DFT results

Task: estimate the r2SCAN+rVV10 result for the reaction O-H* + Ge2H6 → O-GeH3* + GeH4 (first ligand exchange; GeH3 = germyl) on α-cristobalite SiO2(101) surface with 4.9 single silanol groups/nm² (1.63 nm² cell).
Answer: length of the new Ge-O bond in the product 1.80 Å